Calculated properties

Crystal & Case & Theory & Remark & Activation free energy at 25 °C (largest rise from the reactants or any earlier minimum) [kJ mol⁻¹] \\
\hline
Si-O bond breaking by H2O, with assistance from NH$_3$, in the water-solvated Si(OSiH$_3$)$_3$-OH cluster model of SiO$_2$ & with 3 extra explicit water molecules and 1 M etchant, via an associative route other than the lowest route identified & LC-ωPBE-D3(BJ)/SMD//B3LYP-D4 & this method missed its lab check & 67.2 \\